{"compound": "clean RuAl(110) slab", "system": "C atom (bonded to H, 2 C and Ru; one of 4 alike) of intact adsorbed (benzene)(1,3-cyclohexadiene)ruthenium, surface coverage 1.00 nm⁻²", "method": "r2SCAN on r2SCAN+rVV10 geometries", "remark": "partly dissociated, with a bond stretched by over 18%; at best metastable, as a reacted form is lower", "Q_Bader of C (ground state) [e]": -0.11, "Q_Bader of C (final state, incl. core-hole charge) [e]": -1.21, "ΔN_Bader of the adsorbate (core-hole state minus ground state, overestimates charge transfer)": 0.85, "spread of the C 1s initial-state shifts across like atoms (highest minus lowest) [eV]": 0.37}
{"compound": "step in which adsorbed IrCl(CO)3 and adsorbed AlI3 react to give adsorbed Ir(CO)3 and adsorbed AlClI3 on Al/Ir-terminated IrAl(110)", "method": "r2SCAN+rVV10//rev-vdW-DF2", "remark": "the same calculation in rev-vdW-DF2 missed its lab check; the barrier may be far too high, as the path may not begin at the reactant's lowest pose; only an estimate, as no saddle converged", "transition-state energy relative to the separately adsorbed reactants [eV]": 0.84}
{"compound": "reaction Rh(EtCp)(cod)* → Rh(cyclo[CH2CH2CHCHCH2CHCHCH])(EtCp)* + H* on Rh(211)", "system": "cod: 1,5-cyclooctadiene", "method": "harmonic transition-state theory on RPBE//rev-vdW-DF2", "remark": "the barrier may be far too high, as the path may not begin at the reactant's lowest pose", "log10 of the backward rate constant in site⁻¹ s⁻¹ at 300 °C and unit coverages": -4.1, "log10 of the reaction probability per gas-surface collision at 300 °C": -16.3}
{"compound": "the reaction Al(N(CH3)2)* → Al* + N(CH3)2* on Al-terminated Al3Ta(110)", "method": "rev-vdW-DF2", "remark": "this method missed its lab check", "activation energy (E_a) relative to the adsorbed reactant state [eV]": 0.37}
{"compound": "scission by HF(aq) with HCl(aq) of the Si–N bond in the SiF3-NHSiH3 cluster model of SiN_x", "system": "associative reaction path, 1 M etchant as a preformed complex, 3 added explicit waters", "method": "r2SCAN-D4/SMD//B3LYP-D4", "remark": "this method missed its lab check; in ωB97M-V/SMD it lies below a neighboring minimum, so is no barrier from that side", "free energy of the hydrogen-transfer transition state TS2 with respect to the isolated reactants at 25 °C [kJ/mol]": 6.8}
{"compound": "gaseous Ir(O)H", "system": "name: hydridooxoiridium", "method": "PBE0-D3(BJ)//ωB97X-D3(BJ)", "remark": "the singlet is spin-contaminated, so the true gap may differ much", "singlet energy relative to the triplet (without ZPE) [eV]": 0.22}
{"compound": "amorphous mixed oxide of indium, gallium and zinc in the atomic proportions 1:1:4", "system": "O atom (neighbours Zn at 1.91 Å (which has 4 O), Zn at 1.93 Å (4 O), Zn at 2.02 Å (3 O), Zn at 2.14 Å (3 O); 2.83 Å from the defect) at an O vacancy (charge 0; the missing O was bonded to 4 Zn; nearest metals Zn at 1.7 Å, Zn at 1.9 Å, Zn at 1.9 Å, Zn at 3.0 Å and In at 3.4 Å), 1 eV line broadening, absolute energy scale set by the measured peak of ZnO", "method": "r2SCAN with a full core hole", "remark": "such values missed their lab check; a learned potential made the glass", "leading-edge position of the O K-edge XAS at σ_abs = 0.25 Mb [eV]": 531.64, "O K-edge XAS centroid (528–548 eV) [eV]": 538.59, "O K-edge XAS peak position (1st of 2 peaks) [eV]": 536.0, "energy position of oxygen K-edge XANES peak 2 of 2 [eV]": 543.2}
{"compound": "process WF2Cl2(g) + e⁻ → WFCl2(g) + F⁺(g) + 2e⁻", "method": "PBE0-D3(BJ)//ωB97X-D3(BJ)", "remark": "not checked against measurements", "0 K thermochemical limit for the reaction [eV]": 22.35}
{"compound": "SiH3(NMe2) adsorbed on Ru(0001), with a full layer of H in fcc hollows", "system": "not dissociated, surface concentration 0.99E14 cm-2", "method": "r2SCAN+rVV10", "remark": "not checked against measurements", "energy of adsorption, negative when adsorption is favorable [eV]": -0.68}
{"compound": "AlN (aluminium nitride)", "system": "arsenic substituting for nitrogen, charge +3, spin 1/2, about C1 symmetry, nucleus: Al with 3 N at 1.83 to 1.84 Å and 1 As at 2.53 Å, 2.53 Å from the atom with the most spin", "method": "DD-PBE0 on HSE06 geometries", "²⁷Al quadrupolar coupling constant [MHz]": 22.8, "Voronoi atomic spin population ρ [electrons]": 0.068}
{"compound": "GaAs (gallium(III) arsenide)", "system": "interstitial lithium, charge +1, atom: Ga with 4 As at 2.44 to 2.50 Å and 1 Li at 2.89 Å, 2.9 Å from the defect", "method": "HSE06 ΔSCF on r2SCAN geometries", "remark": "such values missed their lab check, which had only other elements; one k-point can split like atoms by about 0.3 eV", "Ga 2p binding energy shift with respect to the pristine bulk [eV]": 0.33}
{"compound": "O vacancy in the interfacial region between Al2O3 and the As-terminated In0.5Ga0.5As(001) substrate", "system": "1.0 Å into the amorphous Al2O3 from interface 1, the upper As-terminated (001) face of In0.5Ga0.5As against Al2O3, total charge 0, reaction: the O vacancy + H2 → 2 H on its cations", "method": "r2SCAN+rVV10", "remark": "one path at one site in one model; the products have a lower arrangement; not checked against measurements", "activation energy for the reverse reaction, E_a,r [eV]": 1.28, "ΔE_rxn [eV]": -0.76}